Within DFT (r2SCAN), rhombohedral Li4S8Sn3 (R-3m) is found to have a volume of 20 Å³ per atom.
Within DFT (r2SCAN), BaCa3Rh (Pm-3m) is found to have an energy of formation of -0.2 eV per atom.
Within DFT (r2SCAN), hexagonal CaGe3Ta (P63/mmc) is found to have a mean interband ε2 from 800 to 2500 nm of 25.
Within r2SCAN+rVV10, monoclinic Br4CsTlZn (P21/m) is found to have an electron mass (along b) of 0.52 m_e, an electron mass (at 4° from a) of 0.54 m_e and an electron mass (at 4° from the normal to the ab plane) of 2.6 m_e.